Formula  Symmetry  Case  Functional  Remark  Formation enthalpy [eV]
Ta₄BaLi₃O₁₂  Im3̄  neutral lithium vacancy defect, 40-atom supercell, referenced to the pure elements  r2SCAN+rVV10  -  1.7
Mo₃TiS₆Se₂  Pmm2  neutral molybdenum vacancy defect (next to 6 S), 24-atom supercell, referenced to the pure elements  vdW-DF-cx  doubtful: it includes the strain energy of another functional's geometry  4.5
AlIn₂MgSr  I4̄m2  neutral strontium antisite on the indium site, 25-atom supercell, referenced to the pure elements  HSE06 hybrid DFT  doubtful: it includes the strain energy of another functional's geometry  2.5
Ca4Pt3  R-3m  neutral Pt vacancy (site 2 of 2), 28-atom cell, Pt-rich  r2SCAN meta-GGA  -  2.2
MgCo6GaC2  Fm-3m  neutral C vacancy, 40-atom cell, from the pure elements  r2SCAN meta-GGA  -  1.0
Ga₆P₂As₃Sb  Pmm2  neutral arsenic interstitial, 24-atom supercell, referenced to the pure elements  DFT-LDA  doubtful: it includes the strain energy of another functional's geometry  2.7
Mg2In5Bi  Pbam  neutral Mg vacancy, 32-atom cell, from the pure elements  GGA-PBEsol  -  0.4
BiPd₁₄Pt  Amm2  neutral palladium vacancy defect (site 5 of 7), 32-atom supercell, referenced to the pure elements  r2SCAN meta-GGA  -  1.3